Calculations on Cu substituting for Pt (site 2 of 3) in PtS in P42/m (1 in 16) with optB88-vdW (remark: doubtful: it includes the strain energy of another functional's geometry) yield a substitution energy of 0.4 eV. Calculations on Bi at the S position in corundum-type In2S3 (1 in every 18 substituted) with r²SCAN yield a substitution energy of 2.9 eV. With MACE-MPA-0 (machine-learned potential), we obtain for P at the Te position (site 6 of 6) in Cd3Hg2ZnTe6 in P1 (1 in every 18 substituted) a substitution energy of 0.9 eV. With optPBE-vdW, we obtain for Nb substituting for Ti in Ti2InAl in P4/mmm (1 in 16) (remark: doubtful: it includes the strain energy of another functional's geometry) a substitution energy of 0.2 eV. With HSE, we obtain for Hg at the Ga position in In3GaP3As in Amm2 (1 in every 4 substituted) (remark: doubtful: it includes the strain energy of another functional's geometry) a substitution energy of 1.9 eV. Calculations on Br at the Se position in Y2TeSe in R3m (1 in every 7 substituted) with MS-B86bl (remark: doubtful: it includes the strain energy of another functional's geometry) yield a substitution energy of 2.3 eV. Calculations on In at the Hg position (site 2 of 2) in CdHg4Te5 in Cm (1 in every 12 substituted) with PET-OMat-S (machine-learned potential) yield a substitution energy of -0.4 eV. With GGA-PBEsol, we obtain for Se at the In position in zinc blende InP (1 in every 16 substituted) a substitution energy of 3.0 eV. With HSE, we obtain for Y at the La position in NaCaLaF6 in P3 (1 in every 6 substituted) a substitution energy of 0.0 eV. Calculations on Au at the Pt position (next to 9 Cu and 3 Pt) in PtCu in Pmc21 (1 in every 12 substituted) with PET-OMAD-S (machine-learned potential) yield a substitution energy of 0.2 eV. Calculations on In at the Al position (3-fold site) in YAl3C3 in P63/mmc (1 in every 18 substituted) with r²SCAN yield a substitution energy of 2.6 eV. Calculations on Ta at the Zr position (next to 4 S and 2 Se) in ZrSSe in Pm (1 in every 8 substituted) with BEEF-vdW yield a substitution energy of 2.1 eV. Calculations on Bi substituting for As in wurtzite GaAs in P63mc (1 in 24) with r²SCAN yield a substitution energy of 1.3 eV. Calculations on Se at the P position in HfZrAsP in P63mc (1 in every 8 substituted) with GGA-PBEsol yield a substitution energy of 0.8 eV. Calculations on Zn at the Ga position (site 3 of 7) in Mg3Ga13 in Amm2 (1 in every 26 substituted) with HSE yield a substitution energy of 0.1 eV. With r²SCAN, we obtain for Bi at the Sn position in SnGe5SeTe5 in Pm (1 in every 4 substituted) (remark: doubtful) a substitution energy of 0.8 eV. With rev-vdW-DF2, we obtain for As at the Te position (6-fold site) in Te4O9 in R-3 (1 in every 8 substituted) (remark: doubtful) a substitution energy of 1.1 eV. With GGA-PBEsol, we obtain for Sn substituting for Cu in stannite Cu2HgSiTe4 in I-42m (1 in 8) a substitution energy of 1.5 eV. With SevenNet-l3i5 (machine-learned potential), we obtain for Fe at the Co position in CoPd2Al3 in P4/mmm (1 in every 4 substituted) a substitution energy of 0.3 eV. Calculations on In substituting for Al in HfFePtAl in F-43m (1 in 8) with HSE (remark: doubtful) yield a substitution energy of -1.2 eV. Calculations on Ni at the Fe position in Zr5FeSb3 in P63/mcm (1 in every 4 substituted) with SevenNet-l3i5 (machine-learned potential) yield a substitution energy of -0.7 eV. Calculations on Si at the As position (site 2 of 2) in Cs2Mo3As3 in P-6m2 (1 in every 12 substituted) with SevenNet-0 (machine-learned potential) yield a substitution energy of 0.8 eV. With SevenNet-0 (machine-learned potential), we obtain for S substituting for Cl in Sb4O5Cl2 in P21/c (1 in 8) a substitution energy of 1.8 eV. With GGA-PBEsol, we obtain for Sn at the Ti position in L12 TiAl3 in Pm-3m (1 in every 8 substituted) a substitution energy of 3.0 eV. With r2SCAN+rVV10, we obtain for Sc at the W position in WMoS2Se2 in Pmn21 (1 in every 4 substituted) a substitution energy of -0.3 eV. With GGA-PBEsol, we obtain for Ru at the In position (next to 4 P) in In3Al3P5Sb in Pm (1 in every 6 substituted) (remark: doubtful) a substitution energy of 1.6 eV. With r²SCAN, we obtain for As at the S position (next to 1 Cu and 3 Ti) in Cu2CoTi3S8 in R-3m (1 in every 16 substituted) a substitution energy of 1.9 eV. With LAK, we obtain for Ga substituting for Pt in Pt2B in P63/mmc (1 in 16) (remark: doubtful: it includes the strain energy of another functional's geometry) a substitution energy of -0.8 eV. With HSE, we obtain for Al at the Ga position (site 6 of 6) in Ga6NP2As3 in Pm (1 in every 12 substituted) (remark: doubtful: it includes the strain energy of another functional's geometry) a substitution energy of -0.4 eV. Calculations on Ge substituting for Si in NbNi9Si2 in P4/mmm (1 in 8) with GGA-PBEsol yield a substitution energy of 0.7 eV. Calculations on Sn at the In position in La3RhPt2In3 in P31m (1 in every 9 substituted) with GGA-PBEsol yield a substitution energy of -0.5 eV. Calculations on P at the S position (next to 3 Cu and 1 Ge) in Cu2GeS3 in Imm2 (1 in every 15 substituted) with MACE-MPA-0 (machine-learned potential) yield a substitution energy of 0.7 eV.